Calculated properties

| compound | symmetry | theory | result |
|---|---|---|---|
| NO3I | P212121 | r²SCAN+rVV10 | density 3.42 g/cm³; energy above competing phases 127 meV/atom; cohesive energy 3.08 eV/atom |
| Ba2CrP2 | Ibam | DFT (r2SCAN) | density 4.50 g/cm³; cohesive energy 3.84 eV/atom; states at Fermi level 0.546 per eV per atom |
| tetragonal Mn11Fe2Al2Si3 | I-4m2 | DFT (r2SCAN) | largest atomic moment 3.44 μB; magnetisation 0.33 T; size of the spin polarisation at Fermi level 64 % |
| hexagonal ScRhAl | P-62m | DFT (r2SCAN) | net moment 0.00 μB per atom |
| tetragonal Ba3Sn2O5S2 | I4/mmm | DFT (r2SCAN) | density 6.08 g/cm³; energy above competing phases 32 meV/atom; cohesive energy 5.00 eV/atom |
| monoclinic FrCs2AgAt4 | Cm | r²SCAN+rVV10 | calculated least direct gap 2.67 eV |
| Ba2Mn3ZnAs4 | C222 | DFT (r2SCAN) | energy of formation -0.94 eV per atom |
| monoclinic ThIF3 | P2_1/m | r²SCAN+rVV10 | net moment 0.00 μB per atom |
| hexagonal FeSc2AlO6 | P-6m2 | r²SCAN+U | energy of formation -3.22 eV per atom |
| orthorhombic Pb2CdF6 | Immm | hybrid DFT (HSE06) | calculated least direct gap 5.50 eV |
| monoclinic Ac2BiO3Br3 | C2/m | hybrid DFT (HSE06) | calculated band gap 4.97 eV |
| orthorhombic CuReO4Cl | Pmmn | DFT (r2SCAN) | calculated band gap 0.95 eV |